Calculated properties

We ran PBEsol on HSE06 geometries on Ti on Al's site next to interstitial H in wurtzite AlN [P63mc] (charge +1, spin 1/2, about Cs symmetry, nucleus: Al with 4 N at 1.87 to 1.89 Å, 3.16 Å from the atom with the most spin, mean of 2 alike) (remark: this charge is never the stable one; the isotropic part lacks core polarization) and found that its ²⁷Al isotropic hyperfine coupling constant is 14.8 MHz and its ²⁷Al anisotropic hyperfine constant b (A∥ = a + 2b) is 1.09 MHz.